First-principles data

At the CCSD(T)//ωB97X-D3(BJ) level, the gas-phase ion-pair formation e⁻ + Zr(SiH3)Cl3 → ZrCl3⁺ + SiH3⁻ + e⁻ (remark: not checked against measurements) shows a 0 K thermochemical limit for the reaction of 8.87 eV.
According to harmonic transition-state theory on optB88-vdW//rev-vdW-DF2, the reaction Al(Me-amd)(CH3)* → Al(CH3)* + Me-amd* on Al-terminated RuAl(100) (Me-amd: N,N'-dimethylacetamidinate) (remark: the same calculation in rev-vdW-DF2 missed its lab check on barriers) has a log10(kf/s⁻¹) at 200 °C of 6.2, a log10(kf/s⁻¹) at 300 °C of 7.6, a log10(kf/s⁻¹) at 400 °C of 8.6 and a log10 kb (s⁻¹ per site, unit coverages) at 300 °C of 11.3.
At the HSE06-D3//r²SCAN+rVV10 level, RuCp2 adsorbed on bare monoclinic HfO2(001) (molecularly adsorbed at 0.95 per nm²) (remark: not checked against measurements; the surface is metastable, as it has a lower form; a bond of the surface opens) shows an E_ads (negative for stable adsorption) of -1.43 eV.
According to TASK, an O vacancy with added NH near the interface of amorphous HfO2 on amorphous In2O3 (2.0 Å into the amorphous HfO2 from interface 1) (remark: one site in one model; the passivant doesn't stay bonded at the defect; includes a wider rearrangement of the stack; the same calculation in HSE06 missed its lab check) has an Et − Ev (+4/+2), a-In2O3 of 1.18 eV and an Et − Ev (+2/0), a-In2O3 of 1.09 eV.
According to rev-vdW-DF2//r²SCAN+rVV10, the reaction RuCp2 → C10H9Ru* + H* (by C-H scission, on the surface's metal atoms; RuCp2 = bis(cyclopentadienyl)ruthenium) at a full inhibitor layer of 3-hexyne (bound by hexyne → C6H9* + ½ H2; 2.8 per nm²) on pristine (100) surface of TiN (surface cell area 1.78 nm²) (remark: not checked against measurements; a higher saddle may lie on the way; an unconfirmed saddle) has an energy of the transition state with respect to the separated reactants of 2.44 eV and an inhibitor-induced shift in transition-state energy (inhibited minus uninhibited surface, each at its best site) of 1.60 eV.
According to HSE06 on r²SCAN+rVV10 geometries, tetragonal (P42/nmc) ZrO2 with La on 6.25% of the cation sites and compensating vacancies on 1.56% of the O sites (clamped to the polar phase's (111) plane at +3% biaxial strain, in its own lowest orientation, one quasi-random Zr30La2O63 cell) (remark: not checked against measurements; the tetragonal cell is distorted, and is tetragonal only on average) has a theoretical bandgap energy (counting any defect levels) of 5.4 eV.
According to r²SCAN+rVV10, the reaction AlEt3 → AlEt2* + Et* (AlEt3 = triethylaluminium) at a full inhibitor layer of (dimethylamino)trimethylsilane (bound by SiMe3(NMe2) → SiC5H14N* + ½ H2; 1.9 per nm²), less one molecule per cell, on bare Ru(0001) (1.57 nm² cell) (remark: not checked against measurements; other bonds change too) has a reaction energy with the products still adsorbed, referenced to the separated reactants of -2.75 eV.
According to ωB97M(2)//PBE0-D3(BJ), the gas-phase reaction NbCl5(thf) → NbCl5 + THF (thf: tetrahydrofuran) (remark: not checked against measurements) has a bond dissociation enthalpy at 298 K of 99.9 kJ mol⁻¹.